Compound, Symmetry, Case, Functional, Result, experiment
SrSnO3, Imma, +1.2% uniaxial strain along [010], DFT (PBEsol), calculated VBM–CBM gap 1.79 eV, unstrained SrSnO3 (Pnma): band gap = 3.93 eV
Y2CoNi4Si3, "P-4m2, no. 115", uniaxial strain ε = +1% along [100], r2SCAN meta-GGA, reflectance at 589 nm 56.03 %; refractive index at 589 nm 2.558; absorption index k at 589 nm 3.257; refractive index at 193 nm 1.806; absorption index k at 193 nm 1.774, -